compound; case; theory; remark; result
P42/nmc tetragonal HfO₂, Y on 12.5% of cation sites, compensating O vacancies on 3.12% of O sites; clamped to the polar phase's (001) plane at 0% biaxial strain, in its own lowest orientation, one quasi-random Hf28Y4O62 cell; DFT (LDA); "the same calculation in r2SCAN+rVV10 missed its lab check; the tetragonal cell is distorted, and is tetragonal only on average"; "ε_r^S (static, mean) 26.8; clamped out-of-plane static dielectric constant with the c axis lying in the film plane 29.6; smallest eigenvalue of the static ε_r tensor at zero strain change 22.6; median principal value of the static relative permittivity tensor, constant strain 28.3; highest principal static k value at fixed strain 29.7"
Sr-site-substituted SrTiO₃ in the perovskite structure (7 Ba per 8 f.u.); one quasi-random cell, stress-free, space group R3m, pseudocubic axes a ≤ b ≤ c, single domain at 0 K and fixed strain; r²SCAN+rVV10 with PBEsol's Born charges and ε∞; "this method missed its lab check; the cell is polar, so this may be a frozen ferroelectric's response; omits the quantum motion that keeps real SrTiO3 non-polar"; "orientationally averaged static dielectric constant 57.6; static dielectric constant ε_0 in the a direction 57.6; b-axis static dielectric constant 57.6; static dielectric constant along c 57.6"
perovskite SrHfO3; (001) film at -3% biaxial strain, space group I4/mcm, pseudocubic axes a ≤ b, single domain at 0 K and fixed strain; r²SCAN+rVV10 with PBEsol's Born charges and ε∞; not checked against measurements; "orientationally averaged static dielectric constant 24.7; total (electronic + ionic) out-of-plane dielectric constant 27.8; static dielectric constant ε_0 in the a direction 23.2; b-axis static dielectric constant 23.2; static dielectric constant along c 27.8"
anatase TiO2 with 1 W for Ti and 2 N for O in 8 formula units; lowest arrangement found, stress-free, space group Cm, the ideal anatase cell's axes a ≤ b, single domain at 0 K and fixed strain; DFT-PBEsol; the same calculation in r2SCAN+rVV10 missed its lab check; "orientationally averaged static dielectric constant 49.3; static dielectric constant ε_0 in the a direction 55.7; b-axis static dielectric constant 62.3; static dielectric constant along c 29.8"
Y-doped polar orthorhombic ZrO₂ (Pca2₁) with Y on 6.25% of cation sites and charge-compensating vacancies on 1.56% of O sites; (111) film at -1% biaxial strain, one quasi-random Zr30Y2O63 cell; r²SCAN+rVV10; not checked against measurements; "ε_r^S (static, mean) 24.5; film k value (static, out-of-plane, fixed strain) 24.7; orientationally averaged ε_∞ 4.97; static dielectric constant along the long a axis at fixed strain 20.6; clamped static relative permittivity along b 25.4; ε_cc(0) at fixed strain, c being the polar axis 27.6"
tetragonal (P42/nmc) HfO2 with Gd on 3.12% of the cation sites, Sc on 3.12% of the cation sites and compensating vacancies on 1.56% of the O sites; stress-free, one quasi-random Hf30GdScO63 cell; hybrid DFT (HSE06); "the same calculation in r2SCAN+rVV10 missed its lab check; the tetragonal cell is distorted, and is tetragonal only on average"; "ε_r^S (static, mean) 31.8; smallest eigenvalue of the static ε_r tensor at zero strain change 19.0; median principal value of the static relative permittivity tensor, constant strain 33.0; highest principal static k value at fixed strain 43.4"
anatase-phase TiO₂ in which 2 Ga and 1 W replace Ti atoms in a cell of 8 formula units; lowest arrangement found, stress-free, space group Cm, the ideal anatase cell's axes a ≤ b, single domain at 0 K and fixed strain; DFT (LDA); the same calculation in r2SCAN+rVV10 missed its lab check; "orientationally averaged static dielectric constant 30.7; static dielectric constant ε_0 in the a direction 35.4; b-axis static dielectric constant 36.3; static dielectric constant along c 20.4"
perovskite SrHfO₃ supercell of 8 formula units with 1 Hf replaced by Y and another 1 by Ta; lowest arrangement found, stress-free, space group P-1, pseudocubic axes a ≤ b ≤ c, single domain at 0 K and fixed strain; DFT (LDA); the same calculation in r2SCAN+rVV10 missed its lab check; "orientationally averaged static dielectric constant 32.7; static dielectric constant ε_0 in the a direction 37.1; b-axis static dielectric constant 33.7; static dielectric constant along c 27.4"
P42/nmc tetragonal HfO₂, Gd on 12.5% of cation sites, compensating O vacancies on 3.12% of O sites; clamped to the polar phase's (001) plane at -2% biaxial strain, in its own lowest orientation, one quasi-random Hf28Gd4O62 cell; DFT (LDA); "the same calculation in r2SCAN+rVV10 missed its lab check; the tetragonal cell is distorted, and is tetragonal only on average"; "ε_r^S (static, mean) 29.4; zero-frequency relative permittivity along the film normal at constant strain, with the tetrad axis parallel to the normal 26.3; smallest eigenvalue of the static ε_r tensor at zero strain change 26.1; median principal value of the static relative permittivity tensor, constant strain 30.7; highest principal static k value at fixed strain 31.2"
t-phase Hf₀.₅Zr₀.₅O₂ (space group P42/nmc) with 18.8 cation% Ge; stress-free, one quasi-random Hf13Zr13Ge6O64 cell; DFT (r2SCAN); "the same calculation in r2SCAN+rVV10 missed its lab check; the tetragonal cell is distorted, and is tetragonal only on average"; "ε_r^S (static, mean) 27.7; smallest eigenvalue of the static ε_r tensor at zero strain change 17.1; median principal value of the static relative permittivity tensor, constant strain 28.5; highest principal static k value at fixed strain 37.3"
polar Pca2₁ ZrO₂ with cation-site fractions of 9.38% Y and 9.38% V; stress-free, one quasi-random Zr26Y3V3O64 cell; DFT (LDA); -; "ε_r^S (static, mean) 33.8; static dielectric constant along the long a axis at fixed strain 29.8; clamped static relative permittivity along b 32.8; ε_cc(0) at fixed strain, c being the polar axis 38.8"
Ce-doped polar orthorhombic ZrO₂ (Pca2₁) with Ce on 6.25% of cation sites; (111) film at -2% biaxial strain, one quasi-random Zr30Ce2O64 cell; DFT-PBEsol; not checked against measurements; "ε_r^S (static, mean) 26.9; film k value (static, out-of-plane, fixed strain) 28.1; orientationally averaged ε_∞ 5.68; static dielectric constant along the long a axis at fixed strain 22.6; clamped static relative permittivity along b 28.2; ε_cc(0) at fixed strain, c being the polar axis 29.7"